{"compound": "gold", "system": "film, in (001) orientation,, ~10 Å thick, outermost Au replaced by Pt", "method": "DFT-PBE", "vacuum work function [eV]": 5.79}
{"compound": "(111) L12 Co3Ti surface", "space_group": "Pm-3m", "system": "6.1 Å thick film", "method": "DFT-PBEsol", "vacuum work function [eV]": 4.91}
{"compound": "(001) rock-salt hafnium nitride surface", "space_group": "Fm-3m", "system": "6.8 Å thick film", "method": "DFT-r2SCAN", "vacuum work function [eV]": 2.13, "experiment": "HfN (Fm-3m): work function 3.7 eV"}
{"compound": "(010) C54-titanium disilicide surface", "system": "8.3 Å thick film", "method": "DFT-PBE", "vacuum work function [eV]": 4.50, "experiment": "TiSi2 (Fddd): work function 4 eV (approximate mid-value of reported values)"}
{"compound": "(11-20) gamma-molybdenum monocarbide surface", "system": "8.8 Å thick film", "method": "DFT (LDA)", "vacuum work function [eV]": 4.68, "experiment": "MoC (phase not stated): work function 3.8 eV"}
{"compound": "CuAl3", "space_group": "R-3m", "system": "(11-20) surface, 4.3 Å film", "method": "DFT-PBEsol", "vacuum work function [eV]": 4.25}
{"compound": "(100) intermetallic Fe2Co surface", "space_group": "Fmmm", "system": "7.0 Å thick film", "method": "DFT-PBEsol", "vacuum work function [eV]": 4.05}
{"compound": "(11-20) HINi surface", "space_group": "P6_3/mmc", "system": "4.4 Å thick film", "method": "DFT-PBE", "vacuum work function [eV]": 5.12}